| Formula | Symmetry | System | Theory | Cell volume per atom [Å³ per atom] |
|---|---|---|---|---|
| OsTb3 | P42/nbc, tetragonal | no spin | DFT (r2SCAN) | 25.5 |